Computed values

* Si₀.₅Ge₀.₅(100) with coadsorbed OH (on every dimer Si) and H (on every dimer Ge) in an alternating-side pattern along the row, etch step (*Ge)2(*GeH)Si(OH) + HF(g) + HF(g) → (*Ge)(*GeH)SiF(OH) + *GeH + HF(g) (HF breaking the Si-Ge back bond, with a second HF as the proton's relay), Si site with initial bond lengths Si-O 1.66 Å and Si-Ge 2.39, 2.39, 2.46 Å, breaking the 2.39 Å bond, 1.22 nm² cell: HSE06-D3(BJ)//r2SCAN+rVV10 (remark: not checked against measurements; a better way to the gas may need less; one random arrangement of the alloy) desorption energy of the gas-phase product 0.30 eV